Crystal, Symmetry, System, Functional, E_surf [J/m2]
ScHf₄NbSi₄, "Pm, no. 6", (1 0 2) facet, r²SCAN, 2.36